Compound  Symmetry  System  Method  Remark  Result  measured
GaAu$_{2}$Mn  Pmmm, orthorhombic  -  HISS  -  magnetization M 0.0 μB/atom  -
copper indium telluride (CuInTe$_{2}$)  I$\bar{4}$2d, tetragonal  -  HSE06  -  lattice constant a 6.245 angstrom; c-axis lattice parameter 12.53 angstrom; density ρ 5.891 g/cm3; ⟨d$_{NN}$⟩ 2.661 angstrom; shortest In–X distance (X in the first shell) 2.812 angstrom; longest In–X distance (X = first-shell neighbor) 2.812 angstrom  a = 6.188, c = 12.406 Å (chalcopyrite), density 6.1 g/cm³ (chalcopyrite)
BaHSeI  P63mc  -  MS-B86bl  -  computed band gap 4.1 eV  -
ZnMgTe$_{2}$  Pmn2$_{1}$, orthorhombic  -  PET-MAD-S 1.6+D3(BJ) (machine-learned potential)  -  volume 30 Å^3/atom  -
Bi$_{10}$NbHfLa$_{6}$  P$\bar{3}$1m, trigonal  -  TM  -  electronic density of states near the Fermi level (within about 0.4 eV) 0.510 states/eV per atom  -
InPd$_{2}$Mn  I4/mmm, tetragonal  -  LDA  -  M$_{orb}$ for the most magnetic atomic species 0.030 μ_B  -
copper(II) sulfide (CuS)  P2$_{1}$/c, monoclinic  with the lattice vectors of AuS  r2SCAN  -  computed band gap 0.0 eV  -
CoRuTa$_{2}$  P4/mmm, tetragonal  under 12 GPa  SCAN  -  magnetization M 0.0 μB/atom  -
Pb$_{4}$STe$_{3}$  R3m, rhombohedral  -  r2SCAN  -  volume 34 Å^3/atom  -
ThRhAs  P-42m  -  PBEsol  -  volume 23 Å^3/atom  -
SnNi$_{6}$Cr  P4/mmm, tetragonal  -  r2SCAN  -  magnetization M 0.3 μB/atom  -
Pt$_{3}$Te$_{2}$  R32, rhombohedral  -  WC  -  electronic density of states near the Fermi level (within about 0.2 eV) 0.333 states/eV per atom  -
Zn$_{2}$Ge$_{3}$  C2/m, monoclinic  -  PET-OMat-S (machine-learned potential)  -  volume 18 Å^3/atom  -
NiIrMnV  Pmmm, orthorhombic  -  WC  doubtful  formation energy per atom -0.3 eV/atom  -
Ga$_{2}$Al$_{3}$Na$_{3}$N$_{6}$  P$\bar{6}$, hexagonal  -  SevenNet-l3i5 (machine-learned potential)  -  volume 12 Å^3/atom  -
Zn$_{2}$MgS$_{3}$  C222$_{1}$, orthorhombic  -  PBEsol  -  volume 20 Å^3/atom  -
PdSc$_{3}$  Cmcm, orthorhombic  -  PET-OMat-S (machine-learned potential)  -  volume 22 Å^3/atom  -
Sn$_{2}$VS$_{3}$Te$_{2}$Se  Cm, monoclinic  -  rev-vdW-DF2  -  mean bond length between the V site and its 6 nearest neighbours 2.487 angstrom  -
CuNi$_{5}$P  P4/mmm, tetragonal  -  optPBE-vdW  -  computed band gap 0.0 eV  -
CrSrPO$_{2}$  P4/mmm, tetragonal  under 4 GPa  r2SCAN  -  electronic density of states near the Fermi level (within about 0.2 eV) 0.621 states/eV per atom  -
FeHg  P4/mmm, tetragonal  with the lattice vectors of PtFe  LAK  -  computed band gap 0.0 eV  -
La4PTe3  I4/mmm  -  LDA  doubtful: it includes the strain energy of another functional's geometry  formation energy per atom -1.6 eV/atom  -
GaNa$_{3}$I$_{4}$  I4/mmm, tetragonal  -  PBEsol  -  formation energy per atom -1.2 eV/atom  -
YSbS  Pmmn  on the lattice of YAsS  TASK  -  electronic density of states near the Fermi level (within about 0.4 eV) 0.058 states/eV per atom  -
Zr$_{4}$ZnC$_{2}$Bi  P$\bar{6}$m2, hexagonal  (10$\bar{1}$0) biaxial strain, ε = -2%  MACE-MPA-0 (machine-learned potential)  -  E$_{strained}$ − E$_{unstrained}$ 8.556 meV atom⁻¹; avg. in-plane stress (+ = tension) -3.968 GPa  -
C$_{28}$H$_{32}$ZnO$_{9}$  C2, monoclinic  -  DD-r2SCANH  -  computed band gap 5.3 eV  -
Mg4Fe6MoO16  Fmm2  -  PBE+U  -  formation energy per atom -2.1 eV/atom  -
PbHg$_{3}$S$_{2}$Se$_{2}$  Cmm2, orthorhombic  -  r2SCAN  -  strong-absorption edge at α = 10 × 10⁴ cm⁻¹ 1.746 eV; reflectance at 589 nm 33.96 %; index of refraction n for 589 nm light 3.502; index of refraction n for 193 nm light 1.635; k at 193 nm 1.361  -
LaVSe4  I41/a  -  HSE06  -  computed band gap 1.2 eV  -
Sc$_{4}$GeSe$_{3}$  Cmmm, orthorhombic  -  HISS  without LO-TO splitting  ω$_{max}$(Γ) 272 cm^-1  -
Ga$_{3}$Ni$_{4}$Mg  R$\bar{3}$m, rhombohedral  -  PET-OMat-S (machine-learned potential)  -  bulk elastic modulus 132 GPa  -
CsCdBiBr6  P-31c  -  PET-MAD-S 1.6 (machine-learned potential)  -  shear modulus (VRH average) 4.80 GPa; Young's modulus (Voigt–Reuss–Hill average) 12.98 GPa; elastic stiffness c11 25.45 GPa; elastic stiffness c12 14.07 GPa; elastic stiffness c13 11.86 GPa; elastic stiffness c33 14.54 GPa  -